Simulation summary

C7H16F3NO3S [No. 2], at p = 0.5 GPa; HSE06+D3; average electron effective mass 1.09 m₀